Computed values

r2SCAN predicts that Na2Ir2O7 (space group I41md) has a ΔEf of -0.95 eV/atom. r2SCAN+rVV10 predicts that a (101)-oriented Cd3AsTe2 surface (space group Cmc2_1, no. 36) has a surface formation energy of 0.36 J/m².